Calculated properties

crystal; symmetry; case; theory; remark; result
rutile germania; P4₂/mnm; Y_Ge, net spin moment: 2 μB for charge +1, 1 μB for charge 0; HSE06 hybrid DFT; -; "mass-weighted displacement ΔQ between the charge states (+1/0) 2.48 amu^½ Å; largest displacement of an atom between the charge states (+1/0) 0.15 Å"
MgO (magnesium oxide); -; Ag_Mg, net spin moment: 1 μB for charge 0, 0 μB for charge -1; DD-r²SCAN; -; "mass-weighted displacement ΔQ between the charge states (0/-1) 1.48 amu^½ Å; largest displacement of an atom between the charge states (0/-1) 0.14 Å"
HfZrO₄ (HZO); Pc; Nᵢ, net spin moment: 0 μB for charge +1, 1 μB for charge 0; DD-r²SCAN; -; "mass-weighted displacement ΔQ between the charge states (+1/0) 4.86 amu^½ Å; largest displacement of an atom between the charge states (+1/0) 0.64 Å"
rutile tin dioxide; -; Hg_Sn, net spin moment: 1 μB for charge +1, 2 μB for charge 0; HSE06 hybrid DFT; -; "mass-weighted displacement ΔQ between the charge states (+1/0) 1.61 amu^½ Å; largest displacement of an atom between the charge states (+1/0) 0.12 Å"
BN; F-43m; vacancy of N, net spin 1 μB at charge +2 and 0 μB at charge +1; HISS; -; "mass-weighted displacement ΔQ between the charge states (+2/+1) 1.03 amu^½ Å; largest displacement of an atom between the charge states (+2/+1) 0.15 Å"
monoclinic hafnia; -; (C_O–Sn_Hf) defect complex, 3-coordinate O site, mean O–Hf bond length 2.08 Å, spin-only moments 1 μB (charge +1) and 2 μB (charge 0); HSE06 hybrid DFT; "one charge is never the lowest (negative U); the spin is unsure"; "mass-weighted displacement ΔQ between the charge states (+1/0) 6.39 amu^½ Å; largest displacement of an atom between the charge states (+1/0) 0.88 Å"
GaN (gallium nitride); -; (Mn_Ga–v_N) defect complex, net spin moment: 5 μB for charge 0, 4 μB for charge -1; HSE06 hybrid DFT; -; "mass-weighted displacement ΔQ between the charge states (0/-1) 2.81 amu^½ Å; largest displacement of an atom between the charge states (0/-1) 0.21 Å"
GaAs (gallium arsenide); -; (Se_As–Hᵢ) defect complex, spin state with total moment 0 μB for defect charge +2 and 1 μB for defect charge +1, metastable form of the defect at charge +1; HISS; "one charge is never the lowest (negative U); the pair isn't bound at some charges"; "mass-weighted displacement ΔQ between the charge states (+2/+1) 3.02 amu^½ Å; largest displacement of an atom between the charge states (+2/+1) 0.21 Å"
O interstitial near where Al₂O₃ meets the (0001) face of Al₀.₂₅Ga₀.₇₅N; -; Al₀.₂₅Ga₀.₇₅N(0001) Ga-face/amorphous Al₂O₃, interface 1, 3.8 Å into the Al₂O₃, bonds to 2 Al + 1 O (q = 0), to 3 Al (q = -2); HSE06 hybrid DFT; "one site in one model; this method missed its lab check; includes rebonding"; mass-weighted displacement ΔQ between the charge states (0/-2) 10.0 amu^½ Å
4H-SiC; P63mc; B on Si's site next to Mg on Si's site, on the quasi-cubic site of Si and the quasi-cubic site of Si, net spin 2 μB at charge +1 and 3 μB at charge 0; r2SCAN meta-GGA; "the spin is unsure; one charge would lose its carrier to a band"; "mass-weighted displacement ΔQ between the charge states (+1/0) 1.11 amu^½ Å; largest displacement of an atom between the charge states (+1/0) 0.21 Å"
α-quartz silica; -; (Al_Si–Sn_Si) defect complex, net spin moment: 1 μB for charge 0, 0 μB for charge -1; r2SCAN meta-GGA; the pair isn't bound at some charges; "mass-weighted displacement ΔQ between the charge states (0/-1) 2.14 amu^½ Å; largest displacement of an atom between the charge states (0/-1) 0.17 Å"
β-Ga2O3; C2/m; Au on Ga's site, on the Ga site with 6 O neighbours at a mean 2.00 Å, net spin 0 μB at charge 0 and 1 μB at charge -1; HSE06 hybrid DFT; -; "mass-weighted displacement ΔQ between the charge states (0/-1) 2.51 amu^½ Å; largest displacement of an atom between the charge states (0/-1) 0.22 Å"
C-type yttria; -; Sn_Y, 6-coordinate Y site, mean Y–O bond length 2.28 Å, spin-only moments 0 μB (charge +1) and 1 μB (charge 0); DD-r²SCAN; one charge is never the lowest (negative U); "mass-weighted displacement ΔQ between the charge states (+1/0) 2.58 amu^½ Å; largest displacement of an atom between the charge states (+1/0) 0.31 Å"
zircon (ZrSiO₄); -; v_O, spin state with total moment 1 μB for defect charge -1 and 0 μB for defect charge -2, metastable form of the defect at charge -1; HISS; the spin is unsure; "mass-weighted displacement ΔQ between the charge states (-1/-2) 2.80 amu^½ Å; largest displacement of an atom between the charge states (-1/-2) 0.26 Å"
ZnO (zinc oxide); -; P_O, spin state with total moment 0 μB for defect charge +5 and 1 μB for defect charge +4, metastable form of the defect at charge +5; DD-r²SCAN; "it has rearranged away from the named sites; the same atoms are lower as another defect; one charge is never the lowest (negative U); an unsure charge correction"; "mass-weighted displacement ΔQ between the charge states (+5/+4) 5.92 amu^½ Å; largest displacement of an atom between the charge states (+5/+4) 0.47 Å"
diamond cubic Si; Fd-3m; As on Si's site next to As on Si's site, net spin 1 μB at charge +1 and 0 μB at charge 0; r2SCAN meta-GGA; "it has rearranged away from the named sites; the pair isn't bound at some charges"; "mass-weighted displacement ΔQ between the charge states (+1/0) 7.52 amu^½ Å; largest displacement of an atom between the charge states (+1/0) 0.81 Å"
InGaZnO₄ (IGZO); P2/m; (N_O–Zn_Ga) defect complex, no cation disorder, O site with first shell of 2 Ga + 2 Zn at mean distance 2.03 Å, net spin moment 1 μB in charge state -1 and 0 μB in charge state -2; DD-r²SCAN; the pair isn't bound at some charges; "mass-weighted displacement ΔQ between the charge states (-1/-2) 5.11 amu^½ Å; largest displacement of an atom between the charge states (-1/-2) 0.36 Å"
rutile TiO2; P42/mnm; Tc on Ti's site, net spin 3 μB at charge -2 and 4 μB at charge -3; HSE06 hybrid DFT; depends on the cell's size; "mass-weighted displacement ΔQ between the charge states (-2/-3) 2.21 amu^½ Å; largest displacement of an atom between the charge states (-2/-3) 0.10 Å"
zincblende SiGe; -; (v_Si–Hᵢ) defect complex, ordered-alloy cell, N↑ − N↓ equivalent to 0 μB with defect charge +1 and 1 μB with defect charge 0; HSE06 hybrid DFT; -; "mass-weighted displacement ΔQ between the charge states (+1/0) 2.64 amu^½ Å; largest displacement of an atom between the charge states (+1/0) 0.19 Å"
α-aluminum oxide; R3̄c; (C_O–v_O) defect complex, net spin moment: 1 μB for charge +3, 0 μB for charge +2; r2SCAN meta-GGA; "it has rearranged away from the named sites; one charge is never the lowest (negative U)"; "mass-weighted displacement ΔQ between the charge states (+3/+2) 1.68 amu^½ Å; largest displacement of an atom between the charge states (+3/+2) 0.21 Å"
hexagonal lanthana; P3̄m1; Fe_La, net spin moment: 6 μB for charge +1, 5 μB for charge 0; HSE06 hybrid DFT; -; "mass-weighted displacement ΔQ between the charge states (+1/0) 3.60 amu^½ Å; largest displacement of an atom between the charge states (+1/0) 0.24 Å"
monoclinic zirconium dioxide; -; Ga_Zr, net spin moment: 3 μB for charge +2, 2 μB for charge +1; r2SCAN meta-GGA; "the same atoms are lower as another defect; one charge would lose its carrier to a band"; "mass-weighted displacement ΔQ between the charge states (+2/+1) 2.29 amu^½ Å; largest displacement of an atom between the charge states (+2/+1) 0.16 Å"
CdTe (cadmium telluride); -; As_Te, net spin moment: 1 μB for charge 0, 0 μB for charge -1; HSE06 hybrid DFT; one charge is never the lowest (negative U); "mass-weighted displacement ΔQ between the charge states (0/-1) 3.34 amu^½ Å; largest displacement of an atom between the charge states (0/-1) 0.12 Å"
Ga-on-Hf substitutional defect near the amorphous HfO₂/amorphous InGa₃Zn₂O₈ heterointerface; -; 1.9 Å from interface 1 in a-HfO₂, coordinated by 6 O; HSE06 hybrid DFT; "one site in one model; a metastable level; involves a charge at which the stack's own anions bond to each other; not converged with the cell's size; this method missed its lab check; includes rebonding"; mass-weighted displacement ΔQ between the charge states (+1/0) 18.8 amu^½ Å
bixbyite indium(III) oxide; Ia3̄; Mg_In, 6-coordinate In site, mean In–O bond length 2.19 Å, spin-only moments 2 μB (charge +1) and 1 μB (charge 0); r2SCAN meta-GGA; "the same atoms are lower as another defect; one charge would lose its carrier to a band"; "mass-weighted displacement ΔQ between the charge states (+1/0) 0.66 amu^½ Å; largest displacement of an atom between the charge states (+1/0) 0.03 Å"
cubic diamond (carbon); -; Y_C, net spin moment: 1 μB for charge 0, 0 μB for charge -1; HISS; -; "mass-weighted displacement ΔQ between the charge states (0/-1) 3.04 amu^½ Å; largest displacement of an atom between the charge states (0/-1) 0.29 Å"
interstitial O near the interface of SiO2 on 4H-SiC(11-20); -; 0.0 Å into the amorphous SiO2 from interface 1, bonded to 3 Si at charge +2, bonded to 2 Si at charge -2; HSE06 hybrid DFT; "one site in one model; includes a wider rearrangement of the stack; the defect moves or rebonds away from this site; its depth differs with its charge; this method missed its lab check; includes rebonding"; mass-weighted displacement ΔQ between the charge states (+2/0) 13.4 amu^½ Å
interstitial H near the interface of Al2O3 on cation-terminated In0.5Ga0.5As(001); -; 4.4 Å into the amorphous Al2O3 from interface 1, the upper cation-terminated (001) face of In0.5Ga0.5As against Al2O3, bonded to 1 O at charge +1, bonded to 1 Al at charge -1; HSE06 hybrid DFT; "one site in one model; one charge is only metastable; this method missed its lab check; includes rebonding"; mass-weighted displacement ΔQ between the charge states (0/-1) 10.7 amu^½ Å
O vacancy near the interface of an amorphous HfO₂ layer on a WS₂ monolayer; -; 5.2 Å from interface 1 in a-HfO₂, coordinated by 4 Hf; HSE06+D3(BJ); "one site in one model; one charge is only metastable; includes a wider rearrangement of the stack; not converged with the cell's size; a lower structure may be missing; this method missed its lab check; includes rebonding"; mass-weighted displacement ΔQ between the charge states (+2/0) 34.8 amu^½ Å
beta-silicon nitride; -; (v_N–Hᵢ) defect complex, N site type: 3 × Si at mean 1.73 Å, spin polarization 0 μB at q = 0 and 1 μB at q = -1, metastable minimum used for q = -1; r2SCAN meta-GGA; one charge is never the lowest (negative U); "mass-weighted displacement ΔQ between the charge states (0/-1) 1.72 amu^½ Å; largest displacement of an atom between the charge states (0/-1) 0.22 Å"
hydrogen interstitial (H_i) in the vicinity of the monolayer MoS₂/a-HfO₂ interface; -; 4.3 Å from interface 1 in a-HfO₂, coordinated by 1 Hf and 1 O in the +1 charge state and by 2 Hf in the -1 charge state; HSE06+D3(BJ); "one site in one model; a metastable level; its depth differs with its charge; this method missed its lab check; includes rebonding"; mass-weighted displacement ΔQ between the charge states (0/-1) 8.5 amu^½ Å
AlN (aluminum nitride); -; (Zn_Al–Hᵢ) defect complex, net spin moment: 1 μB for charge -1, 0 μB for charge -2; r2SCAN meta-GGA; "one charge is never the lowest (negative U); the pair isn't bound at some charges"; "mass-weighted displacement ΔQ between the charge states (-1/-2) 1.49 amu^½ Å; largest displacement of an atom between the charge states (-1/-2) 0.27 Å"